DFT results

The complex formed by Al-site Sc and Al-site Zr in wurtzite AlN (charge -1, spin 1, about Cs symmetry, nucleus: Al with 4 N at 1.87 to 1.88 Å, 2.89 Å from the atom with the most spin, mean of 2 alike) was studied in DFT-HSE06, where its ²⁷Al quadrupolar coupling constant equals -3.03 MHz, its quadrupolar asymmetry parameter ηQ equals 0.83, its net spin within the atom's Voronoi cell equals 0.057 electrons, its atomic s spin population ρs (PAW sphere) equals 0.001 electrons, its local p-channel spin population (PAW-sphere projection) equals 0.003 electrons and its atomic d spin population ρd (PAW sphere) equals 0.010 electrons.